Relaxed structures from a DFT study of the gas-phase abstraction Ru(PhEt)(chd) + F → Ru(cyclo[CH2CHCHCHCHCH])(PhEt) + HF; PhEt: ethylbenzene, chd: 1,3-cyclohexadiene

They can include metastable forms and fragments. Learned potentials proposed many of the starting structures.

The products' complex (14 C, 1 F, 18 H and 1 Ru atoms, doublet), relaxed in ωB97X-D3(BJ):
34
pbc="F F F"
Ru 0.525 0.663 0.202
C -0.647 -2.66 -1.496
H -1.265 -2.322 -2.342
H -1.109 -2.285 -0.569
H -0.684 -3.76 -1.482
C 0.796 -2.175 -1.607
H 1.405 -2.649 -0.822
H 1.228 -2.503 -2.57
C 0.984 -0.678 -1.497
C 2.196 -0.164 -0.941
H 2.954 -0.864 -0.582
C 2.411 1.236 -0.815
H 3.334 1.61 -0.368
C 1.405 2.141 -1.24
H 1.542 3.215 -1.105
C 0.189 1.644 -1.772
H -0.611 2.332 -2.048
C -0.018 0.242 -1.913
H -0.971 -0.115 -2.301
C 0.846 0.347 2.259
H 1.875 0.234 2.61
C 0.251 1.633 2.107
H 0.795 2.544 2.367
C -1.182 1.71 1.85
H -1.608 2.705 1.681
C -2.014 0.619 1.882
H -3.095 0.752 1.774
H -2.235 1.108 -0.287
C -1.442 -0.761 2.058
H -1.645 -1.143 3.08
H -1.948 -1.461 1.371
C 0.054 -0.74 1.761
H 0.536 -1.725 1.738
F -2.853 1.273 -0.982

The reactants' complex (14 C, 1 F, 18 H and 1 Ru atoms, doublet), relaxed in ωB97X-D3(BJ):
34
pbc="F F F"
Ru -0.435 0.57 0.347
C 0.182 -2.909 -1.096
H -0.839 -2.537 -1.268
H 0.452 -2.638 -0.062
H 0.187 -4.007 -1.174
C 1.163 -2.282 -2.094
H 2.19 -2.622 -1.877
H 0.926 -2.624 -3.114
C 1.114 -0.772 -2.059
C 1.777 -0.06 -1.042
H 2.403 -0.599 -0.325
C 1.673 1.341 -0.962
H 2.234 1.886 -0.199
C 0.893 2.04 -1.897
H 0.808 3.127 -1.833
C 0.245 1.337 -2.915
H -0.371 1.873 -3.641
C 0.36 -0.052 -2.993
H -0.174 -0.594 -3.777
C 0.676 0.631 2.131
H 1.763 0.51 2.151
C 0.068 1.892 1.898
H 0.658 2.798 1.733
C -1.359 1.828 1.699
H -1.834 2.741 1.317
C -2.222 0.987 2.633
H -2.385 1.532 3.58
H -3.212 0.858 2.171
C -1.561 -0.384 2.878
H -1.378 -0.56 3.953
H -2.223 -1.195 2.536
C -0.246 -0.478 2.115
H 0.206 -1.477 2.084
F -1.74 -0.157 -0.899
